DFT results

| Crystal | Symmetry | System | Theory | Result |
|---|---|---|---|---|
| CuRuRhNiAl4 | Pmm2 | - | r²SCAN | a 2.991 angstrom; cell parameter along the b axis 4.140 angstrom; lattice constant c 8.285 angstrom; ρ 7.028 g/cm³; avg. NN distance r<sub>NN</sub> 2.530 angstrom; smallest first-neighbour distance of copper 2.554 angstrom |
| HfVSi4 | Amm2 | at 5 GPa | SevenNet-0 (machine-learned potential) | volume per atom 14 A^3/atom |
| C<sub>2</sub>Si<sub>3</sub> | Cm | under uniaxial strain of -3.6% in the [100] direction, other dimensions fixed | Tersoff (force field) | ΔE vs. the undeformed cell 28.58 meV per atom; uniaxial tensile stress (negative in compression) -22.64 GPa |
| LiF<sub>2</sub>H | R-3m | -1% biaxial strain parallel to (0001) | GGA-PBE | ΔE vs. the undeformed cell 0.937 meV per atom; mean in-plane normal stress in the tension-positive convention -0.857 GPa |
| CsHgFeF<sub>6</sub> | Imma | - | PBE+U | net spin moment 0.0 μB per atom |
| Rb2MgF4 | I4/mmm | on the lattice of K2MgF4 | PET-MAD-S 1.6 (machine-learned potential) | K<sub>0</sub> 79 GPa |
| In<sub>3</sub>PAsSb | Cm | - | MACE-MPA-0 (machine-learned potential) | volume per atom 30 A^3/atom |
| In3ScN4 | P3m1 | - | SevenNet-l3i5 (machine-learned potential) | VRH shear modulus G 46.22 GPa; Young's modulus (Voigt–Reuss–Hill average) 123.3 GPa; C<sub>11</sub> 197.3 GPa; C<sub>12</sub> 104.3 GPa; C<sub>13</sub> 84.58 GPa; C<sub>33</sub> 176.9 GPa |